Calculated properties

## gas-phase reaction Si(OiPr)4 + H2O → Si(OH)(OiPr)3 + iPrOH
ωB97M-V//PBE0-D3(BJ) results
remark: not checked against measurements
enthalpy of reaction at 298 K: 9.7 kJ/mol
G(products) − G(reactants) at 298 K and 1 bar: -6 kJ/mol
G(products) − G(reactants) at 500 K and 1 bar: -18 kJ/mol
G(products) − G(reactants) at 700 K and 1 bar: -32 kJ/mol

## orthorhombic Pca2_1 ZrO2 with Gd and Ti on 6.25% and 3.12% of the cation sites and compensating V_O on 1.56% of the O sites, zero stress, one Zr29Gd2TiO63 special quasirandom structure (SQS)
HSE06 results
orientationally averaged static dielectric constant, clamped cell: 27.2
κ along the long axis a (static, fixed strain): 21.1
static relative permittivity ε_r along the b axis at constant strain: 27.9
clamped static relative permittivity along the polar axis c: 32.6

## gas-phase ligand exchange Cu(iPr-amd) + AlCl3 → CuCl + Al(iPr-amd)Cl2, iPr-amd: N,N'-diisopropylacetamidinate
PW6B95-D3(BJ)//ωB97X-D3(BJ) results
remark: not checked against measurements
ΔH_rxn at 298 K: -148.6 kJ/mol

## gas-phase dissociative ionization e⁻ + nPrNH2 → CH3CH2CH2NH⁺ (rearranged) + H + 2 e⁻, parent molecule: propylamine
PBE0-D3(BJ)//ωB97X-D3(BJ) results
0 K thermochemical threshold energy: 9.29 eV

## (111) surface of TiN with a full NH overlayer where the next nitrogen layer would lie, surface N atom (bonded to H and 3 Ti, and to Hf of the adsorbate; 0.1 Å above the adsorbate-free surface's top heavy atom; one of 2 alike) beside the adsorbed product of the step N-H* + Hf(NMe2)4 → N-Hf(NMe2)3* + HNMe2, surface coverage 1.08 nm⁻²
r²SCAN on r²SCAN+rVV10 geometries results
remark: an idealized termination; the product may have lower forms
ground-state q_Bader(N): -1.57 e
Bader charge on N in the core-hole state, including the charge of the hole: -1.38 e
initial-state N 1s CLS range over like atoms (max − min): 0.06 eV

## amorphous In-Zn oxide (In:Zn = 1:3), O atom (bonded to 1 In and 3 Zn; 2.74 Å from the defect) at interstitial H (charge +1; as a hydroxyl; nearest metals Zn at 2.5 Å, Zn at 2.5 Å, Zn at 2.6 Å, Zn at 2.6 Å and Zn at 2.6 Å)
r²SCAN results
remark: not checked against measurements; a learned potential made the glass; includes a lasting rearrangement of the glass; without the cell's charged background, about 0.2 eV higher per unit of positive charge; with the core hole its sign may differ
initial-state ΔBE(O 1s) vs. the O mean in the defect-free film: 0.15 eV
ΔE_B(O 1s, initial state) with respect to the same site in the defect-free cell: 0.19 eV

## clean (110) facet of W, reaction [C2H5O]* + MoCl5 → Cl* + [C2H5O]MoCl4 at a full inhibitor layer of ethanol (bound by EtOH → C2H5O* + ½ H2; 6.7 per nm²), in-plane cell area 1.48 nm²
optB88-vdW//r²SCAN+rVV10 results
remark: not checked against measurements; a lower path may exist; from a constrained structure, not a true saddle
energy of the transition state with respect to the separated reactants: -0.15 eV

## elementary step CH2CHCHC* + * → CHCHCHC* + H* on Rh(211)
rev-vdW-DF2 results
length of the breaking C-H bond in the transition state: 1.50 Å
ν_imag of the transition state (magnitude, slab frozen): 774 cm^-1
q_ads(TS), net Bader charge: -0.50 e
ZPVE correction to the forward barrier height: -0.17 eV

## monoclinic hafnia [P2_1/c], Ni-for-Hf substitution
DD-RSH-CAM results
distance between Ni and its nearest neighbor O in the -1 charge state: 1.94 Å
Ni dopant offset from the lattice site at q = -1: 0.14 Å
distance between Ni and its nearest neighbor O in the -2 charge state: 1.97 Å
Ni dopant offset from the lattice site at q = -2: 0.23 Å

## Ni/Si-terminated NiSi(111) with adsorbed cyclo-CH(SiH3)CHCHCHCH
optB88-vdW//rev-vdW-DF2 results
remark: the same calculation in rev-vdW-DF2 missed its lab check on binding energies
ΔG of adsorption at 200 °C and a pressure of 10 Pa, harmonic adsorbate model: -0.26 eV
ΔG of adsorption at 300 °C and a pressure of 10 Pa, harmonic adsorbate model: 0.04 eV
ΔG of adsorption at 400 °C and a pressure of 10 Pa, harmonic adsorbate model: 0.35 eV

## Al(Me-amd)(CH3) adsorbed on Ru(10-11), Me-amd: N,N'-dimethylacetamidinate
rev-vdW-DF2 results
remark: this method missed its lab check
E_form using solid Al and CH4, NH3 and H2 gases as references: 0.82 eV

## the gas-phase dissociative ionization e⁻ + Hf(MeCp)(NMe2)3 → Hf(MeCp)(NMe2)2⁺ + NMe2 + 2 e⁻
PBE0-D3(BJ)//ωB97X-D3(BJ) results
remark: not checked against measurements
0 K thermochemical threshold energy: 8.89 eV

## gas-phase reaction NbCl4 → NbCl3 + Cl
RPBE//PBE0-D3(BJ) results
remark: not checked against measurements
enthalpy of reaction at 298 K: 390.4 kJ/mol

## H3PO4-mediated Si–N bond scission in the SiCN model cluster Si(NH2)3-N(CH3)2 in water, with 3 extra explicit water molecules and 1 M etchant, via an associative route
PBE0-D3(BJ)/SMD//B3LYP-D4 results
remark: this method missed its lab check; probably overstates the barrier, as another protonated group would leave first; ωB97M-V's Si-N barriers are far below those from measured etch rates
ΔG‡ at 25 °C (maximum rise in G from the reactants or any prior minimum): 46.8 kJ/mol
log10 of the per-bond transition state theory rate in s⁻¹ at 25 °C in 1 M etchant: 4.6

## amorphous In-Ga-Zn-O (In:Ga:Zn = 3:2:1), H atom (neighbours In at 1.78 Å (which has 4 O), Zn at 2.03 Å (4 O); nearest O at 2.55 and 2.82 Å) at an O vacancy holding two H (charge 0; as two H on metals; the missing O was bonded to 2 In and 1 Zn; nearest metals In at 2.0 Å, Zn at 2.3 Å, In at 2.4 Å, Ga at 2.8 Å and Ga at 3.4 Å)
r²SCAN results
remark: such values missed their lab check, which had only other elements; a learned potential made the glass
NQCC C_Q for ²H: 0.060 MHz
EFG asymmetry parameter η: 0.15

## gas-phase oxidative addition of HI to Ru(C6H6) to form RuH(C6H6)I
ωB97X-V results
Hirshfeld charge of Ru in the first reactant: 0.20 e

## H at the Mo/β-Si3N4 coincidence phase boundary, (110) plane of Mo against (0001) plane of β-Si3N4, solute coverage 1 atom per 1.05 nm², 15:2 coincidence cell, 19.5° rotation, Si3N4 strained 3.6% and 1.5%
r²SCAN results
remark: not checked against measurements; an idealized interface, with no sites tried inside the Si3N4; the fracture surfaces are metastable; may not be fully relaxed
bulk-to-free-surface segregation energy of an interstitial solute in molybdenum, onto the Mo fracture surface (negative ⇒ segregation favoured): -1.39 eV

## wurtzite AlN co-doped with Mg (16.7% of cation sites) and Zr (16.7% of cation sites), (0001) growth plane, +1% biaxial strain, disorder represented by a single quasi-random Al32Mg8Zr8N48 supercell
LDA results
remark: not checked against measurements
piezoelectrically stiffened longitudinal sound velocity along the c axis: 8.32 km s⁻¹

## a-InGaZnO4, In atom (with a share of the trapped electrons; neighbours O at 2.13, 2.15, 2.17 and 2.22 Å; nearest metal Ga at 2.74 Å; 5.53 Å from the defect) at interstitial H (charge -1; as a hydroxyl; nearest metals Ga at 2.5 Å, Ga at 2.7 Å, In at 2.7 Å, Zn at 2.7 Å and Ga at 2.8 Å)
r²SCAN results
remark: not checked against measurements; a learned potential made the glass; it may ionize in a larger cell; metals trap two of the electrons, and in HSE06 such forms are almost never as stable as charge +1; includes a lasting rearrangement of the glass; without the cell's charged background, about 0.2 eV higher per unit of positive charge; with the core hole its sign may differ
initial-state ΔBE(In 1s) vs. the In mean in the defect-free film: 0.03 eV
ΔE_B(In 1s, initial state) with respect to the same site in the defect-free cell: 0.22 eV

## rhombohedral YOF [R-3m], B on F's site
HSE06 results
distance between B and its nearest neighbor Y in the -4 charge state: 2.20 Å
B dopant offset from the lattice site at q = -4: 0.01 Å

## a free-standing (001) film of 3 cation layers cut from α-PbO2-type (Pbcn) TiO2, indexed on a 4.5 × 5.5 × 4.9 Å cell, bare
r²SCAN+rVV10 results
remark: not checked against measurements
⟨d_bond⟩ in cation layer 1 from the surface (both faces averaged): 1.886 Å
⟨d_bond⟩ in cation layer 2 from the surface (both faces averaged): 1.942 Å

## lead selenide (PbSe) [Fm-3m], γ-line for a rigid shift of 1/2[1-10] on the (111) plane
LDA on r²SCAN geometries results
remark: not checked against measurements; the crystal is soft or unstable, so it depends on the cell's height
γ_usf, relaxed parallel as well as perpendicular to the slip plane: 364 mJ/m²

## gas-phase ion-pair formation e⁻ + GaH(OMe) → Ga(OMe)⁺ + H⁻ + e⁻
CCSD(T)//ωB97X-D3(BJ) results
remark: not checked against measurements
0 K thermochemical threshold energy: 9.42 eV

## He–Nb pair (neutral atoms, isolated), lowest-energy state found, μ > 0 for Nb(δ+) polarity
scalar-relativistic r²SCAN results
dipole moment at a separation of 0.07 Å: 0.35 D
dipole moment at a separation of 0.1 Å: 0.24 D
dipole moment at a separation of 0.125 Å: 0.25 D
dipole moment at a separation of 0.15 Å: 0.28 D
dipole moment at a separation of 0.2 Å: 0.36 D
dipole moment at a separation of 0.25 Å: 0.42 D

## adatom of Cl on free-standing puckered monolayer SnSe
r²SCAN+rVV10 results
remark: not checked against measurements
binding energy of the free neutral atom to the sheet (positive if bound): 2.41 eV

## CH3CH(CH2)NCHCNC(CH2)CH2 adsorbed on Ni-terminated δ-Ni2Si(100) (axes b < a < c)
optB88-vdW//rev-vdW-DF2 results
remark: the same calculation in rev-vdW-DF2 missed its lab check
formation energy referenced to gas-phase CH4, NH3 and H2: 8.38 eV

## Co single atom on pristine 1H-phase MoSe2 monolayer, free-standing, at the highest point of the minimum-energy path through the sheet
r²SCAN+rVV10 results
magnitude of z relative to the sheet midplane: 2.66 Å
Bader partial charge of cobalt: 0.45 e
Hirshfeld spin moment of Co: 1.49 μ_B
M_tot: 1 μ_B
nearest-neighbor Co–Se distance: 2.16 Å
nearest-neighbor Co–Mo distance: 2.85 Å

## gaseous [LiCl]2, name: lithium chloride dimer
ωB97M-V//ωB97X-D3(BJ) results
Cl 3p contribution to the orbital from which the electron is removed in vertical ionisation: 100 %
root-mean-square radius of the orbital emptied on vertical ionisation: 2.1 Å

## transition state in the aqueous cleavage of the Ga-N bond of Ga(OH)2(H2O)-NHGa(OH)2(H2O) (a cluster model of GaN) by acid hydrolysis with H3O⁺, 3 further explicit waters, etchant at 1 mol/L, hydrolysis; at this point: Ga-N breaks
ωB97M-V/SMD//B3LYP-D4 results
WBI(Ga–N_leaving): 0.09
central Ga atomic charge (IAO): 1.38 e
intrinsic atomic orbital (IAO) charge of the departing nitrogen: -0.99 e

## gas-phase dissociative ionization e⁻ + SiEt(OMe)2 → Si(OMe)2⁺ + C2H5 + 2 e⁻
B2GP-PLYP-D3(BJ)//ωB97X-D3(BJ) results
remark: not checked against measurements
0 K thermochemical threshold energy: 9.93 eV

## non-crystalline Si3N4 with 4.3 surface NH2 and 4.3 surface NH per square nanometer, reaction N-H* + PH3 → N-PH2* + H2, at a gas pressure of 10 Pa, in a 1.16 nm² simulation cell
transition-state theory on rev-vdW-DF2//r²SCAN+rVV10 results
remark: this method missed its lab check on sticking probabilities; its edge-sharing tetrahedra may be unusually reactive; one patch of a glass that a learned potential made; the slab has a lower form
decadic logarithm of the rate coefficient in s⁻¹ for reaction out of the adsorbed state at 250 °C: -10.1

## Zn(C2H5)2/Ni(111)
rev-vdW-DF2 results
remark: some starts fell apart, so it may be short-lived
shortest Zn–Ni bond length between adsorbate and surface: 2.44 Å
intra-adsorbate Zn–C bond length: 2.03 Å
adsorbate C–C bond length: 1.53 Å